Simulation summary

We ran transition-state theory on RPBE with r2SCAN+rVV10's prefactor on a single Re adatom on Cu(110) (remark: the same calculation in r2SCAN+rVV10 missed its lab check on barriers; the adatom is metastable, as it's lower once it enters or rearranges the surface; functionals disagree on its spin; the prefactor is assumed, and may be tenfold off; only a scale, as the barrier is under 3 kT) and found that its rate per path of exchange with a surface atom (25 °C) is 1.8e+11 s⁻¹, its rate per path of exchange with a surface atom (100 °C) is 3.2e+11 s⁻¹, its rate per path of exchange with a surface atom (250 °C) is 6.3e+11 s⁻¹ and its rate per path of exchange with a surface atom (400 °C) is 9.2e+11 s⁻¹. We ran transition-state theory on r2SCAN+rVV10 with PBEsol's prefactor on a single Si adatom on W(211) (remark: this method missed its lab check on barriers; the program warned about an electronic state; the slab's magnetism may be an artefact; the prefactor is assumed, and may be tenfold off) and found that its rate per path of exchange with a surface atom (25 °C) is 1.2e-29 s⁻¹, its rate per path of exchange with a surface atom (100 °C) is 2.7e-21 s⁻¹, its rate per path of exchange with a surface atom (250 °C) is 9.4e-12 s⁻¹ and its rate per path of exchange with a surface atom (400 °C) is 1.8e-06 s⁻¹. When a single Ir adatom on Au(111) is calculated with transition-state theory on r2SCAN+rVV10 (remark: this method missed its lab check on barriers; functionals disagree on its spin; the prefactor is assumed, and may be tenfold off), the rate per path of exchange with a surface atom (25 °C) is 37 s⁻¹, the rate per path of exchange with a surface atom (100 °C) is 5400 s⁻¹, the rate per path of exchange with a surface atom (250 °C) is 1.6e+06 s⁻¹ and the rate per path of exchange with a surface atom (400 °C) is 3.7e+07 s⁻¹. When a single Co adatom on one layer of pseudomorphic Au on Ru(0001) is calculated with transition-state theory on PBEsol with r2SCAN+rVV10's prefactor (remark: not checked against measurements; the added element's arrangement is assumed; the prefactor is assumed, and may be tenfold off), the rate per path of exchange with a surface atom (25 °C) is 0.00039 s⁻¹, the rate per path of exchange with a surface atom (100 °C) is 0.58 s⁻¹, the rate per path of exchange with a surface atom (250 °C) is 2400 s⁻¹ and the rate per path of exchange with a surface atom (400 °C) is 240000 s⁻¹. We ran transition-state theory on RPBE with r2SCAN+rVV10's prefactor on a single Co adatom on Ta(110) with Sb in a quarter of its top layer (remark: not checked against measurements; the adatom is metastable, as it's lower once it enters or rearranges the surface; the adatom is partly embedded, or the surface buckles under it; functionals disagree on its spin; the added element's arrangement is assumed; the prefactor is assumed, and may be tenfold off) and found that its rate per path of exchange with a surface atom (25 °C) is 1.7e+09 s⁻¹, its rate per path of exchange with a surface atom (100 °C) is 8.5e+09 s⁻¹, its rate per path of exchange with a surface atom (250 °C) is 5.2e+10 s⁻¹ and its rate per path of exchange with a surface atom (400 °C) is 1.4e+11 s⁻¹. When an isolated In adatom on Ag(100) is calculated with transition-state theory on RPBE with r2SCAN+rVV10's prefactor (remark: the same calculation in r2SCAN+rVV10 missed its lab check on barriers; the prefactor is assumed, and may be tenfold off), the rate per path of exchange with a surface atom (25 °C) is 120000 s⁻¹, the rate per path of exchange with a surface atom (100 °C) is 3.4e+06 s⁻¹, the rate per path of exchange with a surface atom (250 °C) is 1.6e+08 s⁻¹ and the rate per path of exchange with a surface atom (400 °C) is 1.3e+09 s⁻¹.